Relaxed structures from a DFT study of Os on Zr's site in ZrO2 (P21/c)

They can include metastable forms, forms that only their symmetry keeps from distorting, and reference structures, such as a clean host or a free molecule. Many lattices were held, and may come from another functional. Learned potentials proposed many of the starting structures, and made any amorphous part.

A supercell with the defect (96 O, 1 Os and 47 Zr atoms), relaxed in HSE06:
144
Lattice="-4.2917 -10.4497 -5.2508 4.2917 -10.4497 5.2508 -11.1685 5.2249 5.2802" pbc="T T T"
Zr -3.402 -10.219 -3.742
O -4.951 -9.102 -2.737
O -4.486 -11.786 -2.544
O -4.493 -6.565 -2.491
O -2.611 -14.77 -1.84
O -7.766 -9.543 -1.82
O -2.617 -9.54 -1.846
O -2.612 -4.328 -1.837
Zr -6.062 -10.669 -1.522
Zr -6.054 -5.438 -1.513
Zr -3.816 -13.283 -1.11
Zr -8.966 -8.057 -1.085
Zr -3.812 -8.057 -1.091
O -2.109 -17.375 -0.781
O -7.262 -12.157 -0.773
O -2.102 -12.159 -0.792
O -12.407 -6.941 -0.775
O -7.262 -6.923 -0.767
O -2.1 -6.937 -0.78
O -0.269 -19.65 -0.116
O -5.375 -14.404 -0.122
O -0.22 -14.405 -0.13
O -10.533 -9.18 -0.106
O -5.375 -9.178 -0.112
O -0.225 -9.18 -0.124
O -10.534 -3.955 -0.111
O -5.366 -3.949 -0.113
O -0.225 -3.942 -0.136
O -4.922 -11.718 0.117
O -10.081 -6.494 0.147
O -4.925 -6.493 0.14
O -3.044 -13.963 0.781
O -8.198 -8.742 0.802
O -3.034 -8.743 0.796
O -13.369 -3.514 0.808
O -8.193 -3.528 0.795
O -3.035 -3.495 0.789
Zr -1.341 -18.071 1.108
Zr -6.492 -12.841 1.11
Zr -1.342 -12.841 1.105
Zr -11.652 -7.611 1.122
Zr -6.492 -7.613 1.117
Zr -1.326 -7.617 1.106
Zr -11.653 -2.388 1.115
Zr -6.488 -2.397 1.114
Zr -1.352 -2.355 1.065
Zr -4.237 -15.454 1.529
Zr 0.906 -15.455 1.526
Zr -9.399 -10.227 1.541
Zr -4.245 -10.227 1.534
Zr -9.4 -5.002 1.545
Zr -4.238 -4.995 1.533
Zr 0.902 -4.992 1.524
Zr -4.249 0.222 1.536
Zr 0.92 -10.246 1.552
O -2.532 -16.57 1.849
O -2.538 -11.353 1.847
O -12.855 -6.118 1.849
O -2.532 -6.122 1.838
O -7.693 -11.35 1.856
O -7.705 -6.145 1.879
O -7.695 -0.914 1.863
O -2.551 -0.898 1.861
O -5.804 -14.334 2.508
O -0.649 -14.326 2.5
O -10.964 -9.113 2.52
O -5.805 -9.106 2.517
O -0.595 -9.117 2.513
O -10.965 -3.883 2.521
O -5.81 -3.885 2.52
O -0.654 -3.875 2.498
O -5.81 1.341 2.515
O -5.357 -17.017 2.761
O -10.52 -11.82 2.771
O -5.359 -11.792 2.76
O -0.21 -11.788 2.758
O -10.524 -6.568 2.78
O -5.361 -6.564 2.768
O -0.203 -6.575 2.755
O -10.513 -1.346 2.774
O -5.361 -1.344 2.77
O -8.621 -14.765 3.422
O -3.469 -14.764 3.416
O -8.628 -9.535 3.433
O -3.467 -9.542 3.418
O -8.626 -4.313 3.429
O -3.474 -4.322 3.42
O -8.632 0.899 3.435
O 1.758 -9.582 3.462
Zr -6.923 -15.898 3.739
Zr -6.934 -10.682 3.746
Zr -1.773 -10.677 3.743
Zr -1.762 -5.449 3.729
Zr -6.927 -0.226 3.749
Zr -12.075 -10.675 3.751
Zr -12.086 -5.44 3.75
Zr -6.924 -5.446 3.752
Zr -12.077 -0.223 3.756
Zr 0.515 -13.255 4.148
Zr -9.86 -13.322 4.18
Zr -4.677 -13.289 4.16
Zr -9.832 -8.057 4.18
Zr -4.674 -8.061 4.165
Zr 0.51 -8.075 4.162
Zr -9.834 -2.84 4.176
Zr -4.673 -2.836 4.171
Zr -9.837 2.4 4.159
O -8.138 -12.163 4.485
O -2.977 -12.155 4.481
O 2.188 -12.125 4.467
O -8.149 -6.897 4.538
O -2.967 -6.936 4.472
O -8.13 -1.714 4.502
O -6.244 -9.181 5.147
O -1.086 -9.181 5.129
O -6.242 -3.957 5.163
O -10.973 4.023 5.278
O -10.946 -11.728 5.406
O -5.794 -11.723 5.393
O -0.646 -11.718 5.391
O -10.934 -6.491 5.423
O -5.787 -6.505 5.399
O -0.627 -6.499 5.379
O -10.941 -1.265 5.407
O -5.795 -1.272 5.399
O -9.06 -8.738 6.069
O -3.903 -8.747 6.051
O 1.229 -8.721 6.059
O -9.056 -3.543 6.073
O -3.907 -3.512 6.056
O -9.082 1.737 6.064
Zr -7.346 -7.627 6.387
Zr -2.193 -7.617 6.358
Zr -7.365 -2.397 6.384
Zr -5.099 -10.235 6.795
Zr -5.11 -5.01 6.806
O -8.553 -11.353 7.117
O -3.402 -6.132 7.1
O -8.558 -0.901 7.114
O -8.531 -6.157 7.241
O -6.663 -9.103 7.774
O -6.715 -3.925 7.817
O -6.206 -6.542 8.018
Os -7.745 -5.441 8.951
